{"compound": "rutile TiO2", "space_group": "P4_2/mnm", "system": "ruthenium atom occupying a titanium lattice site (RuTi), charge 0, spin 1, about D2h symmetry, nucleus: Ru with 6 O at 1.94 to 2.00 Å, part of the defect and with the most spin", "method": "HSE06", "remark": "transition-metal guests' couplings missed their lab check; the orbital term is left out, and may be large", "A_iso(¹⁰¹Ru) [MHz]": 76.8, "axial component b of the ¹⁰¹Ru hyperfine tensor (A∥ = A_iso + 2b) [MHz]": -18.3}
{"compound": "sapphire (Al2O3)", "system": "interstitial ruthenium atom (Ru_{i}), charge +1, spin 1/2, about Ci symmetry, nucleus: Ru with 6 O at 2.08 to 2.23 Å and 2 Al at 2.23 to 2.24 Å, part of the defect and with the most spin", "method": "PBEsol on HSE06 geometries", "remark": "transition-metal guests' couplings missed their lab check; the orbital term is left out, and may be large", "A_iso(¹⁰¹Ru) [MHz]": 6.64, "axial component b of the ¹⁰¹Ru hyperfine tensor (A∥ = A_iso + 2b) [MHz]": -34.3}